1. Na₂InRhF₈ (P1̄, #2): r2SCAN+rVV10 formation energy per atom -2.6 eV per atom
2. Al2SnSb2 (Pnma): HSE06+D3 formation energy per atom -0.1 eV per atom
3. Sr2Pb (Pnma): r2SCAN meta-GGA formation energy per atom -0.7 eV per atom
4. Na₆HCl₃ (P4mm, #99): r2SCAN+rVV10 formation energy per atom -1.3 eV per atom